DFT results

Calculations on B2 cobalt aluminide in No. 221 (+1% biaxial strain in the (111) plane) with PBEsol+DMFT yield a largest long-lived d-shell local moment in the paramagnetic state of 0.150 μ_B, a largest unscreened (instantaneous) d-shell local moment of 1.322 μ_B and a quasiparticle mass enhancement 1/Z of 1.398.

With PBEsol+DMFT, we obtain for antiperovskite CNi3Zn (-0.8% biaxial strain in the (001) plane) a largest long-lived d-shell local moment in the paramagnetic state of 0.093 μ_B, a largest unscreened (instantaneous) d-shell local moment of 1.019 μ_B and a quasiparticle mass enhancement 1/Z of 1.309.